{"compound": "Ir2Pd", "space_group": "#139", "system": "-4.5% [001] uniaxial strain", "method": "DFT (PBE)", "remark": "without LO-TO splitting", "top zone-centre optical mode [cm^-1]": 205}
{"compound": "MgZn4S3Se2", "space_group": "#160", "method": "vdW-DF-cx", "remark": "without LO-TO splitting", "top zone-centre optical mode [cm^-1]": 365}